First-principles data

wet-etch step in which aqueous OH⁻ breaks the Ga-As bond of the GaAs cluster model GaCl2(H2O)-AsH2, 3 extra explicit H2O, [etchant] = 1 M, hydrolysis pathway by r2SCAN-D4/SMD//B3LYP-D4 (remark: this method missed its lab check; includes the metal's uptake of water; the metal may hold too few waters) -> relative Gibbs energy of the pre-reactive complex (25 °C, separated reactants as zero) -62.1 kJ/mol, Gibbs energy of the first transition state relative to the separated reactants (Ga-As breaks, 25 °C) 40.4 kJ/mol, Gibbs energy of the intermediate relative to the separated reactants (with the bond broken and no new group other than water on the metal, 25 °C) 11.6 kJ/mol, free energy of the product complex with respect to the isolated reactants at 25 °C -57.6 kJ/mol
sapphire (Al2O3), vacancy on the Al sublattice, charge -1, spin 1, about C1 symmetry, nucleus: Al with 6 O at 1.76 to 2.08 Å, 1.94 Å from the atom with the most spin, mean of 2 alike by HSE06 (remark: the isotropic part lacks core polarization) -> a_iso(²⁷Al) -7.70 MHz, ²⁷Al dipolar hyperfine coupling b (A∥ = a_iso + 2b) 0.66 MHz
amorphous InGaZnO_x (In/Ga/Zn molar ratio 3/2/1), metal with a share of the trapped electrons at interstitial H (charge -1; with two electrons trapped on metals) by LAK ΔSCF on r2SCAN geometries (remark: not checked against measurements; a learned potential made the glass; some sites may ionize in a larger cell; most sites include a lasting rearrangement of the glass; most sites are probably less stable than at charge +1) -> site-to-site variation (1σ) in the In 3d core-level shift across the 15 sites where the atom in question is In 0.27 eV
a shorted capacitor of tetragonal (P4mm) PbTiO3 (001) between SrO-ended SrRuO3(001) electrodes, 17 cation planes thick, ending in TiO2, at -2% biaxial strain, cubic perovskite SrRuO3 strained to fit the film, abrupt single-domain model, planes counted from the interface that the polarization points away from by r2SCAN+rVV10 (remark: not checked against measurements) -> DOS(EF) of cation plane 13 0.0027 per eV per cation, DOS(EF) of cation plane 14 0.0023 per eV per cation, DOS(EF) of cation plane 15 0.30 per eV per cation, DOS(EF) of cation plane 16 0.0048 per eV per cation, DOS(EF) of cation plane 17 0.42 per eV per cation